Simulation summary

MgAg$_{2}$GeTe$_{4}$ (I$\bar{4}$2m, #121), (100) slab, 12.7 Å thick layer | r²SCAN | calculated smallest direct gap: 0.477 eV
scheelite-type BaWO4 (I41/a), Ru substituting for W, 10% Ru | AM05 | net spin magnetic moment per cell: 1.998 μ_B | highest spin magnetic moment among all atomic sites: 1.038 μ_B
In$_{5}$Al$_{2}$N$_{3}$As$_{4}$ (R3m, #160) | optB88-vdW | DOS within ~0.4 eV of E$_{F}$: 0.086 states/eV per atom
In$_{3}$Ga$_{2}$As$_{3}$Sb$_{2}$ (Imm2, #44), (010) slab, 8.7 Å thick layer | r²SCAN | average nearest-neighbor distance: 2.598 Å | distance between the top and bottom atomic planes of the slab: 7.419 Å | shortest interatomic distance: 2.434 Å